Simulation summary

When MnAgAu (I4mm) is calculated with DFT (r2SCAN), the elastic tensor component C11 is 121 GPa, the elastic tensor component C12 is 116 GPa, the elastic tensor component C13 is 96.9 GPa, the elastic tensor component C33 is 159 GPa, the elastic tensor component C44 is 58.7 GPa and the elastic tensor component C66 is 84.4 GPa. When CaCuTeO5 (C2/c) is calculated with r2SCAN+U, the modulus of the copper nuclear quadrupole coupling e²Qq/h is 100 MHz, the highest pure quadrupole resonance frequency of copper is 50.3 MHz, the zz component of the Te electric-field-gradient tensor in its principal axis system is 18.1 ×10²¹ V/m² and the (Vxx − Vyy)/Vzz at the Te site is 0.42.